Calculated properties

Li8Fe4O11 in P1
functional: DFT (r2SCAN)
mass per unit volume: 3.62 g/cm^3
formation energy with respect to competing phases: 31 meV/atom
atomisation energy per atom: 4.61 eV atom⁻¹

ordered RhIn0.75Al0.25 in P4/mmm
functional: DFT (r2SCAN)
ΔEf: -0.7 eV atom⁻¹